Calculated properties

At the HSE06 level, the (S_Ge + Bi_Ge) complex in α-Ge (at the measured lattice, charge +1, C3v symmetry) shows an average S–Ge bond length (3 bonds of the defect S, 64-site supercell, single k-point) of 2.398 Å.